DFT results

- AuBiTe, (001) film, about 10 Å thick (on the ordered crystal's own axes), with As for the outermost Bi: HSE06 theoretical VBM–CBM gap 0.00 eV
- RbLiPdF6 (P312, trigonal), (11-20) surface plane, 10.5 Å film: HSE06 theoretical VBM–CBM gap 0.90 eV
- IrRh2Pt (P4/mmm), (110) surface, 3.8 Å film: HSE06 theoretical VBM–CBM gap 0.00 eV
- Zn4Si3GeO12 (P-1): GW (G0W0@r2SCAN) theoretical VBM–CBM gap 5.71 eV
- Pb6Se5Te (P-3m1): HSEsol theoretical VBM–CBM gap 0.78 eV
- ordered AlAs0.5Sb0.5 (Pmc2_1, orthorhombic), (010) surface plane, 7.2 Å film: HSE06 theoretical VBM–CBM gap 1.30 eV
- Rb2OsO4 (I-42m, tetragonal): PBEsol theoretical VBM–CBM gap 1.33 eV
- CaAg2Ga (R-3m), (10-10) surface, 3.9 Å film: LDA theoretical VBM–CBM gap 0.00 eV
- IrZn2Ge, thin film exposing the (0001) face, about 8 Å thick (on the ordered crystal's own axes): HSE06 theoretical VBM–CBM gap 0.00 eV
- SrAg2GeSi (I4mm, tetragonal), (100) surface plane, 6.6 Å film: HISS theoretical VBM–CBM gap 0.00 eV
- ordered In0.6Ga0.4Te (C2/m, monoclinic), (010) surface plane, 8.5 Å film: HSE06 theoretical VBM–CBM gap 0.00 eV
- BeHg4Te5, thin film exposing the (010) face, about 9 Å thick (on the ordered crystal's own axes), with Se for the outermost Te: GAM theoretical VBM–CBM gap 0.73 eV